{"formula": "Pb6SSe2Te3", "sg": "C2/m, #12", "case": "+3.6% (001) biaxial strain", "xc": "DFT (PBEsol)", "total energy per atom referenced to zero strain [meV per atom]": 15.74, "average of the two in-plane principal stresses (tension taken as positive) [GPa]": 2.251}
{"formula": "YNbN2Br2", "case": "nanosheet", "xc": "HSE06 hybrid DFT", "calculated lowest direct bandgap [eV]": 1.734}
{"formula": "Al4SbP3", "sg": "P-43m", "xc": "PET-MAD-S 1.6 (machine-learned potential)", "theoretical Vickers hardness (H_v, empirical model) [GPa]": 6.153, "longitudinal acoustic velocity (polycrystalline average) [km s⁻¹]": 6.437, "speed of sound (shear waves, polycrystal) [km s⁻¹]": 3.708, "elastic-constant Debye temperature T_D [K]": 433.6}
{"formula": "CoCu3Al8", "sg": "C2, #5", "case": "+1.5% (001) biaxial strain", "xc": "DFT (PBEsol)", "average DOS within approximately ±0.4 eV of the Fermi level [states/eV per atom]": 0.398, "total energy per atom referenced to zero strain [meV per atom]": 2.661, "average of the two in-plane principal stresses (tension taken as positive) [GPa]": 1.937}